Calculated properties

- AlRuGa intermetallic in Cmcm: WC calculated E_g 0.00 eV
- Sn3ZnO4 in Amm2, -2% biaxial strain in the (001) plane: LDA+U calculated E_g 0.48 eV
- Mg2Ga2O5 (magnesium gallium oxide) in R3m: r2SCAN calculated E_g 3.17 eV
- RuNiRh intermetallic in I4mm: HSE06 calculated E_g 0.00 eV
- stibnite (antimony trisulfide), +2% [001] uniaxial strain: r²SCAN+D3(BJ) calculated E_g 1.54 eV [observed: unstrained Sb2S3 (Pnma): band gap = 1.63 eV (300 K, direct)]
- Ta2O5 in C2/m, -1% biaxial strain in the (100) plane: HISS+SOC calculated E_g 5.52 eV [observed: unstrained Ta2O5 (phase not stated): band gap = 3.9 eV]
- Li2ClI in I-42d, -3% biaxial strain parallel to (001): GW (G0W0@r²SCAN) calculated E_g 7.08 eV
- RhSc2AlS6 in R-3: vdW-DF2 calculated E_g 0.57 eV
- gallium arsenate (GaAsO4) in F-43m: TM calculated E_g 2.88 eV
- SrMgZn4 intermetallic in P6/mmm: MS1 calculated E_g 0.00 eV
- VZn2Al intermetallic in P4/mmm: r²SCAN+SOC calculated E_g 0.00 eV
- Sn3S2Se4 in P-3m1: HSE06+D3(BJ) calculated E_g 1.41 eV
- Sc2GaN3 (scandium gallium nitride) in P-3m1, -0.5% biaxial strain parallel to (0001): PBE0-1/3 calculated E_g 3.22 eV
- Y2AlN3 (yttrium aluminum nitride) in Immm, +0.8% biaxial strain parallel to (010): HSE06 calculated E_g 1.61 eV
- SrGaN (strontium gallium nitride) in P4/nmm: HSE06 calculated E_g 0.00 eV
- Ta6PdSb (tantalum palladium antimonide) in Pm-3: WC calculated E_g 0.00 eV
- K5AuO2S in P4/mmm: HSE03+SOC calculated E_g 2.31 eV
- strontium zirconate (SrZrO3) in Imma: TM calculated E_g 3.69 eV
- ZrTi2Ru intermetallic in P4/mmm: HSE06 calculated E_g 0.00 eV
- LiCd2AlSe4 (lithium cadmium aluminum selenide) in I-42m: r2SCAN calculated E_g 2.21 eV
- wurtzite beryllium sulfide in P63mc: HSE12s calculated E_g 4.68 eV [observed: BeS (F-43m): band gap = 5.5 eV]
- GaBAsSb in Cc: LAK calculated E_g 0.78 eV
- Sr2CdO3 in I4/mmm: HSE06 calculated E_g 2.87 eV
- SrCa4O5 (strontium calcium oxide) in C2/m, -0.8% biaxial strain parallel to (001): PBEsol calculated E_g 3.42 eV
- HfZrNiS4 (hafnium zirconium nickel sulfide) in Cm, -1% biaxial strain parallel to (001): LAK calculated E_g 0.31 eV
- CaCuTeF in P4/nmm, +0.75% biaxial strain parallel to (001): HSE06 calculated E_g 2.63 eV
- MoGaSb (molybdenum gallium antimonide) in I4mm: LDA calculated E_g 0.00 eV
- InGa3As2Sb2 in Amm2: SG4 calculated E_g 0.00 eV
- PdInSb (palladium indium antimonide) in P3m1: MS2 calculated E_g 0.00 eV
- MgCdS2 (magnesium cadmium sulfide) in P-4m2: LDA calculated E_g 1.82 eV
- Al5P4Sb in Imm2: r²SCAN+D4 calculated E_g 0.81 eV
- Zr2Ni2Sn intermetallic in Cmmm, +1.5% (010) biaxial strain, out-of-plane dimension fixed: HSE06 calculated E_g 0.00 eV